Simulation summary

Within r2SCAN meta-GGA, the Fe13 Ge2(11-2) surface (#2) is found to have a surface formation energy of 2.15 J m⁻². Ag2 In2 S5 Zn1 (#20) was studied in r2SCAN meta-GGA, where its ion-clamped dielectric constant (r²SCAN) equals 6.38. As2 O7 Zn2 (#15) was studied in HSE06 hybrid DFT, where its calculated smallest direct gap equals 4.32 eV and its calculated band gap with SOC equals 4.20 eV. Within r2SCAN+rVV10, In2 Se4 Sr1 (#70) is found to have a mass density of 5.16 g/cm^3, an energy above the convex hull of competing phases of -42 meV per atom and an E_coh per atom of 3.78 eV/atom. Within a search for hops corrected in HSE06 (with a learned potential, which alone relaxed some or all structures), Ca1 Cl6 Cs4 (#167) is found to have a V_Cl hopping barrier E_mig for the easiest percolating pathway at the HSE06 level of 0.37 eV. the Al3 Ta1 Ti4(001) surface (#140) was studied in r2SCAN meta-GGA, where its surface formation energy equals 2.05 J m⁻². ZnHfN2 (R-3m) (no spin) was studied in r2SCAN meta-GGA, where its cell volume per atom equals 11.1 Å³/atom. Within r2SCAN meta-GGA, Mg7In8ReF40 (P-1) (remark: the magnetic order is undecided) is found to have a magnetic moment of 0.04 μ_B/atom.